At the PBEsol on r²SCAN+rVV10 geometries level, the short-circuited TiN(111)/Pca2_1-Hf0.5Zr0.5O2(001)/TiN(111) heterostructure with each electrode terminated by its Ti plane (ordered-alloy film of 8 cation layers, rocksalt TiN strained to the film lattice, monodomain with sharp interfaces, P relative to cubic fluorite, 1/2 F added per outermost cation at the top interface, P directed away from the top electrode) (remark: not checked against measurements; the reference film became distorted at an interface; includes any change in the interface's reconstruction) shows an energy change from the stoichiometric interface (relative to F2 at 0 K, uncorrected) of -4.39 eV per F added.
According to RPBE//rev-vdW-DF2, Ti(C6H6)2 adsorbed on the N/Ti-terminated TiN(100) surface (remark: the same calculation in rev-vdW-DF2 missed its lab check) has an adsorption energy (negative if bound) of 0.44 eV and a formation energy (against Ti(s), CH4(g) and H2(g)) of 14.88 eV.
At the r²SCAN-D4/SMD//B3LYP-D4 with no outer waters and a literature proton hydration energy level, the solution-phase ionization [SiF3(OH)2]⁻ + H2O ⇄ [SiF3(OH)3]²⁻ + H⁺ (solvent: water) (remark: the same calculation in ωB97M-V/SMD missed its lab check; the method's mean absolute error on like measurements is 4.0 log units) shows a pKa at 25 °C of 21.6.
According to HSE06 on r²SCAN geometries, an In atom (bonded to 6 O; 3.57 Å from the defect) at interstitial H (charge -1; as H on metal; nearest metals Zn at 1.7 Å, Zn at 1.7 Å, In at 2.5 Å, Ga at 3.0 Å and Zn at 3.2 Å) in amorphous In-Ga-Zn oxide (In:Ga:Zn = 2:1:1) (remark: such values missed their lab check, which had only other elements; a learned potential made the glass; usually not the lowest form at this charge) has a quadrupole coupling C_Q of ¹¹⁵In of 133 MHz.